Simulation summary

HSE06 run on Ag7Sn (space group No. 225), +1.5% equibiaxial strain in (111) finished: softest optical mode frequency at q = 0 (negative if unstable) = 57.73 cm⁻¹
SevenNet-l3i5 (machine-learned potential) run on NiAsS (space group Pmn21) finished: softest optical mode frequency at q = 0 (negative if unstable) = 101.5 cm⁻¹
r²SCAN run on LaAuZnP2 (space group No. 156) finished: formation enthalpy = -0.85 eV/atom
HSE12s run on Rb2AuI (space group No. 123), lattice fixed to that of Rb2AuBr finished: theoretical minimum vertical band gap = 2.752 eV